With r2SCAN, we obtain for Y2BiNpO8 (Cmmm, no. 65) a computed minimum vertical gap between the valence and conduction bands of 0.52 eV and a computed band-gap energy (incl. SOC) of 0.49 eV. With r²SCAN+rVV10, we obtain for Cr2GeVTe6 (R3, no. 146) an electric field gradient V_zz at Ge of 1.20 ×10²¹ V/m², a Ge quadrupolar asymmetry parameter η_Q of 0.00, an absolute value of the nuclear quadrupole coupling constant of germanium of 5.70 MHz, a highest Ge NQR frequency of 0.951 MHz, an electric field gradient V_zz at V of 4.60 ×10²¹ V/m² and a V quadrupolar asymmetry parameter η_Q of 0.00.